First-principles data

Crystal; Symmetry; Case; Theory; Remark; Result
cubic Pt; Fm-3m, #225; Ni_Pt at the unstable stacking fault along the 1/6[11-2] slip path on (111); r2SCAN; this method probably overstates the magnetism; "Bader charge on Ni at the site closest to the fault plane 0.64 e; nearest-neighbor distance of Ni on the site nearest the fault plane 2.697 Å; net atomic charge of Ni from Bader analysis, far from the fault 0.64 e; dNN(Ni) far from the fault 2.723 Å; relaxation volume far from the fault -3.1 Å^3"
In_i in amorphous Ru80P20; -; relaxed from the largest voids, site-averaged; RPBE on r²SCAN geometries; "not checked against measurements; a learned potential made the glass; other atoms move most in some hops"; saddle-point energy of the lowest-barrier hop relative to bulk In 2.74 eV
HfF4(100) with an extra HfF4 formula unit; -; ligand transfer F* + Sn(acac)2 → acac* + SnF(acac), which hands acac to the added Hf atom (originally bonded to 6 F), cell area 1.52 nm²; r²SCAN+rVV10; -; "r(O-Hf) at the TS, bond formed 2.03 Å; r(Sn-F) at the TS, bond formed 2.44 Å; Sn-O interatomic distance at the saddle point, shorter of two bonds the reaction breaks 2.25 Å; Sn-O interatomic distance at the saddle point, longer of two bonds the reaction breaks 2.87 Å; F-Hf separation at the saddle point (bond broken in the reaction) 1.97 Å; lower bound on the magnitude of the transition-state imaginary frequency 54 cm^-1"
near-interfacial O_i defect in the SiO2-on-4H-SiC(11-20) structure; -; 1.7 Å from interface 1 on the a-SiO2 side, q = 0: 1 O + 1 Si neighbours, q = -2: 2 Si neighbours; HSE06; "one site in one model; its rebonding leaves an atom further out short of a bond; its depth differs with its charge; this method missed its lab check"; "ε(0/-1) − E_VBM, 4H-SiC 0.67 eV; ε(0/-1) relative to the conduction band minimum of 4H-SiC, measured downward 2.47 eV; trap energy ET − EV for the 0/-1 transition, with respect to the a-SiO2 valence band 3.04 eV; trap depth below the conduction band of amorphous SiO2, 0/-1 transition 4.43 eV; ε(-1/-2) − E_VBM, 4H-SiC 1.83 eV; ε(-1/-2) relative to the conduction band minimum of 4H-SiC, measured downward 1.30 eV"
monoclinic HfO2; -; pair made of a W substitutional on Hf and a H interstitial defect, charge 0, C1 symmetry, local vibrational mode: the 3rd highest of 3, a bend or wag of H across its bond to W; r2SCAN; -; wave number within the harmonic approximation 1066 cm^-1
wet-etch step in which aqueous HF2⁻ breaks the Al-N bond of the AlN cluster model Al(OH)2(H2O)-NHAl(OH)2(H2O); -; plus 3 explicit H2O, etchant conc. 1 M, route beginning with attachment of the incoming group to the metal; DLPNO-CCSD(T)/CBS//B3LYP-D4 plus ωB97M-V/SMD solvation; "this method missed its lab check; the change with temperature is unreliable; the metal has fewer neighbors than in many solids, so may react far more easily than its film; the metal may hold too few waters; ωB97M-V's barriers on metals are below measured ones; forms with a further bridge, which can be much lower, were left out"; lg(k/s⁻¹) per bond from Eyring theory at 80 °C and c(etchant) = 1 mol/L 6.9
polar orthorhombic ZrO2 (space group 29) with cation-site Tm at 6.25% and compensating O vacancies on 1.56% of the O sublattice; -; σ = 0, single SQS configuration, Zr30Tm2O63; PBEsol; "not checked against measurements; 4f levels left out"; calculated band gap Eg (counting any defect levels) 3.34 eV
reaction TaCl5* → TaCl4* + Cl* on Si-terminated TaSi2(10-12) precovered with 7.9 Cl per nm²; -; A = 1.53 nm²; rev-vdW-DF2; "this method missed its lab check on clean surfaces' barriers; the layer has a lower arrangement that the search missed; the saddle has no imaginary mode on a rigid slab; the surface itself rearranges; counts from the reactant's rearranged layer; the top may be too high, as its layer is in a higher form than the reactant's; may include a further rebuilding of the surface"; ETS relative to the gas-phase reactant 1.39 eV
bare Mo(110) surface; -; N atom (bonded to C and Ta, and to Mo of the surface) of intact adsorbed Ta(NtBu)(NEt2)3, at a coverage of 0.65/nm²; RPBE ΔSCF on r²SCAN+rVV10 geometries; not checked against measurements; core-level N 1s binding-energy shift (relative to N bonded to C and Ta in gaseous Ta(NtBu)(NEt2)3, after adding the adsorbate-free surface's work function) -0.08 eV
F⁻ attack on a Si(OSiH3)3-OH cluster representing SiO2 with Si–O bond rupture in aqueous medium; -; 3 added explicit waters, c(etchant) = 1 mol/L, along the associative path; LC-ωPBE-D3(BJ)/SMD//B3LYP-D4; "this method missed its lab check; the change with temperature is unreliable"; lg(k/s⁻¹) per bond from Eyring theory at 80 °C and c(etchant) = 1 mol/L -4.0
an As vacancy with added F near the interface of Al2O3 on As-terminated In0.5Ga0.5As(001); -; 1.1 Å into the In0.5Ga0.5As from interface 1, the upper As-terminated (001) face of In0.5Ga0.5As against Al2O3; HSE06; one site in one model; "integrated spin density in charge state +2 0.00 μB; nearest-neighbour distance of the F atom (F–Al), q = +2 1.678 Å; IAO-based partial atomic charge on F at total charge +2 -0.59 e"
SiH4(a) → SiH3(a) + H(a) on Si-terminated NbSi2(10-12) predosed to a coverage of 16.3 F atoms/nm²; -; A = 1.53 nm²; r²SCAN+rVV10//rev-vdW-DF2; "the same calculation in rev-vdW-DF2 missed its lab check on clean surfaces' barriers; the layer has a lower arrangement that the search missed; the surface itself rearranges; the layer rearranges into a higher form than its reference, and a lower one may exist; may include a further rebuilding of the surface"; ETS relative to the gas-phase reactant 1.34 eV
4H-SiC; -; pair made of a P substitutional on Si and a Ti substitutional on Si, polytype: 4H, charge: 0, electron spin: 1/2, sites: quasi-cubic Si + quasi-cubic Si, symmetry: ~C1; HSE06; -; "combined contribution of all carbon atoms to the net spin magnetisation 0.08 electrons; combined contribution of all phosphorus atoms to the net spin magnetisation 0.01 electrons; combined contribution of all silicon atoms to the net spin magnetisation 0.10 electrons; combined contribution of all titanium atoms to the net spin magnetisation 0.81 electrons"
HCOOH* dissociating to CHOH* + O* on Ru(10-15) at 1.2 chd/nm²; -; 1.69 nm² cell, chd: 1,3-cyclohexadiene; harmonic transition-state theory on rev-vdW-DF2; this method missed its lab check on clean surfaces' barriers; "base-10 logarithm of the forward reaction rate constant in s⁻¹ at 200 °C 6.0; base-10 logarithm of the forward reaction rate constant in s⁻¹ at 300 °C 7.1; base-10 logarithm of the forward reaction rate constant in s⁻¹ at 400 °C 8.0; log10 of the site-normalized backward rate constant in s⁻¹ at unit coverages, 300 °C -1.0"
a-SrTiO3; -; reaction Ti-O + NH3 → Ti-NH2 + H-O of one molecule with one Ti-O bond, post-reaction, one 1.83 Å Ti–O bond taken as typical, attacked Ti bonded to 5 O, leaving O to 2 Ti and 2 Sr angled at 90°, 94°, 129° from the bond; r²SCAN+rVV10; "a learned potential made the glass; other bonds change too; the attacked bond doesn't fully break"; "net Bader charge of the titanium atom under attack 2.25 e; net Bader charge on the departing O -1.38 e; Bader charge of the nitrogen from the molecule -1.42 e; q_Bader(transferred H) 0.62 e"
amorphous oxide with a metal composition of In:Ga:Zn = 2:1:1; -; "In atom (bonded to 6 O; 2.61 Å from the defect) at two interstitial H from a split H2 (charge 0; as one H on metal and a hydroxyl; the metals nearest to either H are In at 1.7 Å, Zn at 2.5 Å, Ga at 2.6 Å, In at 2.6 Å and Ga at 3.0 Å)"; r2SCAN; "not checked against measurements; a learned potential made the glass; the structure isn't a minimum in HSE06; with the core hole its sign may differ"; "initial-state In 1s core-level binding energy shift relative to the In average in the defect-free film 0.06 eV; In 1s binding energy shift without final-state effects, relative to the same atom in the absence of the defect 0.24 eV"
*CHCCHCCH + *O → *CHCCHCC + *OH on Ir(100); -; -; harmonic transition-state theory on r²SCAN+rVV10//rev-vdW-DF2; the same calculation in rev-vdW-DF2 missed its lab check on barriers; "log₁₀(k1/s⁻¹), forward step, per site with θ = 1 for each adsorbed reactant, T = 200 °C 4.2; log₁₀(k1/s⁻¹), forward step, per site with θ = 1 for each adsorbed reactant, T = 300 °C 5.7; log₁₀(k1/s⁻¹), forward step, per site with θ = 1 for each adsorbed reactant, T = 400 °C 6.8; log10 of the site-normalized backward rate constant in s⁻¹ at unit coverages, 300 °C 6.9"
bare zinc-blende ZnS(110); -; etch step COF2(g) → COF (on 1 S) + F (on 1 Zn) (COF2 breaking its C-F bond), 1.22 nm² cell; ωB97M-V//r²SCAN+rVV10; not checked against measurements; "initial-state adsorption energy E_ads (negative values indicate binding) -0.57 eV; reaction energy relative to the separated reactants 0.05 eV"
formation of SiF3(OP(O)(OH)2) and Si(OH)(NH2)3 from Si(NH2)3(OSiF3) and H3PO4 in water; -; 1 M undissociated species in pure water, implicit solvent only; PBE0-D3(BJ)/SMD//B3LYP-D4; checked against only a few measurements; Gibbs free energy change for the reaction at 25 °C 34.6 kJ mol⁻¹
wurtzite AlN; P63mc, #186; pair made of a Ge substitutional on Al and a Sc substitutional on Al, lowest formation energy configuration for each q; DD-r²SCAN; not checked against measurements; "ΔV_rel (q = +1, EF = EV) 7.5 Å^3; ΔV_rel (q = +1, EF = EC) 14.5 Å^3; biaxial strain coefficient of the formation energy ((001) plane, tensile strain positive) in charge state +1, Fermi energy at the valence-band maximum -92 meV/%; minimum ∂E_form/∂ε over orientations, uniaxial tension along [100] with lateral relaxation, charge state +1, Fermi level at Ev -42 meV/%; maximum strain derivative of the defect formation energy over orientations, uniaxial tension along [100], charge state +1, Fermi level at the VBM -27 meV/%"
cubic C; Fd-3m, #227; pair made of a substitutional Be impurity and a substitutional N impurity, charge +1, spin 1, about C3v symmetry, nucleus: C with 4 C at 1.51 to 1.55 Å, 1.51 Å from the atom with the most spin, mean of 6 alike; DD-PBE0 on HSE06 geometries; -; "¹³C Fermi contact term a -1.14 MHz; dipolar part of the ¹³C hyperfine interaction, (A∥ − A_iso)/2 2.01 MHz; Voronoi spin population of the atom 0.026 electrons"
rhombohedral Sb2Te3; R-3m, #166; tetradymite structure, tensile strain along [0001], remaining stress components zero; r²SCAN+rVV10; -; "transverse strain perpendicular to the loading direction and to [2-1-10] at 1% tensile strain -0.2 %; transverse strain perpendicular to the loading direction and to [2-1-10] at 2.5% tensile strain -0.4 %; transverse strain perpendicular to the loading direction and to [2-1-10] at 5% tensile strain -0.7 %; transverse strain perpendicular to the loading direction and to [2-1-10] at 7.5% tensile strain -0.9 %; transverse strain perpendicular to the loading direction and to [2-1-10] at 8.8% tensile strain -1.0 %; transverse strain perpendicular to the loading direction and to [2-1-10] at 10% tensile strain -1.0 %"
α-quartz SiO2(0001), F coverage 9.7 nm⁻², following replacement of 1.4 O nm⁻² with 2 F per replaced O; -; removal of one surface atom as SiF4(g), cell area 1.44 nm²; HSE06//r²SCAN+rVV10; "not checked against measurements; an upper bound"; lowest-energy removal cost among the sites examined, any ligands taken off the surface 1.46 eV
a-In-Ga-O (cation ratio In:Ga = 1:1); -; "O atom (bonded to 2 In and 1 Ga; 3.91 Å from the defect) at interstitial H (charge -1; as a hydroxyl; nearest metals In at 2.4 Å, Ga at 2.6 Å, In at 2.8 Å, Ga at 3.1 Å and Ga at 3.3 Å)"; LAK on r²SCAN geometries; "such values missed their lab check; a learned potential made the glass; metals trap two of the electrons, and in HSE06 such forms are almost never as stable as charge +1"; C_Q(¹⁷O) 5.21 MHz
cubic HfN; Fm-3m, #225; unsupported Ø 0.43 nm nanowire with [111] axial orientation, made, 10-atom Hf5N5 repeat unit, competing spin configuration, largest moment 0.24 μB, sum of moments 0.67 μB; r2SCAN; "not checked against measurements; magnetic here, unlike the bulk, perhaps spuriously; not relaxed again in its lowest spin state; another spin state competes; a lower magnetic state may have been missed"; ballistic conductance per unit cross-sectional area along the wire at room temperature 0.000 ×10¹⁵ S/m²
aqueous conversion of [TiO(C6H5O3)(OH)3]²⁻ (distorted octahedral, singlet, ligand bound by 1 carbonyl O and 1 phenolic O) to [TiO(C6H5O3)(OH)3]²⁻ (trigonal bipyramidal, singlet, ligand bound by 1 phenolic O); -; ligand, in any protonation state: maltolate; LC-ωPBE-D3(BJ)/SMD//B3LYP-D4 with no outer waters; not checked against measurements; standard-state Gibbs free energy change (25 °C) 11.5 kJ mol⁻¹
reaction H2* → 2 H* on Al-terminated Al3Ta(110) precovered with 15.8 Ta per nm²; -; A = 1.4 nm²; rev-vdW-DF2; -; "r‡(H–H), breaking bond 0.95 Å; rigid-slab imaginary frequency at the first-order saddle point, given as a positive number 303 cm^-1; total net Bader charge of the adsorbed species in the TS geometry -0.34 e; change in forward activation energy on including zero-point energy -0.06 eV"
H at an interstitial site in amorphous In-Si oxide (In:Si = 14:1 at. ratio); -; N = 152 atoms, sample 3; r²SCAN + transition-state theory; "a learned potential made the glass; not checked against measurements"; "D(H⁺)/D(D⁺) at 100 °C 1.9; D(H⁺)/D(D⁺) at 200 °C 1.6; D(H⁺)/D(D⁺) at 300 °C 1.4; D(H⁺)/D(D⁺) at 400 °C 1.3"
amorphous oxide with a metal composition of In:Ga:Zn = 1:3:6; -; "Zn atom (bonded to 4 O; 2.62 Å from the defect) at interstitial H (charge -1; as a hydroxyl; nearest metals Zn at 2.6 Å, Zn at 2.6 Å, Zn at 2.6 Å, Ga at 2.6 Å and Zn at 2.8 Å)"; LAK on r²SCAN geometries; "such values missed their lab check; a learned potential made the glass; it may ionize in a larger cell; metals trap two of the electrons, and in HSE06 such forms are almost never as stable as charge +1; includes a lasting rearrangement of the glass"; ⁶⁷Zn NQCC (C_Q) -19.5 MHz
cubic NiAl; Pm-3m, #221; randomly distributed C interstitials, defect-to-lattice-site ratio 11.8:100, DFT site search used to set the initial position; PBEsol; "the interstitials may not be on their most stable site; many interstitials left their starting site; many defects may have changed form on relaxing; a cell changed shape, which a film might not allow; not fully relaxed"; change in energy per interstitial if begun instead on the site that a learned potential chose 0.02 eV
C_O + H near the interface of amorphous Al2O3 on amorphous InGa3Zn2O8; -; 1.8 Å into the a-InGa3Zn2O8 from interface 1; r2SCAN; "one site in one model; one charge is only metastable; the glass itself may hold the carrier; includes a wider rearrangement of the stack; its depth differs with its charge; the same calculation in HSE06 missed its lab check"; trap energy ET − EV for the +1/0 transition, with respect to the a-InGa3Zn2O8 valence band 1.76 eV
4H-SiC (P63mc) doped with selenium to 1.3×10²¹ cm⁻³ (2.78% of the silicon sites); -; ordered array of neutral impurities on quasi-cubic (k) sites, 4 nearest-neighbor C, pure host's r2SCAN lattice, local symmetry 3m, spin-orbit coupling neglected; LAK on r²SCAN geometries; "not checked against measurements; another form is close in energy, and other methods may prefer it; one dopant per cell can't show mixed charge states"; number of free carriers per dopant atom in the host bands 0.00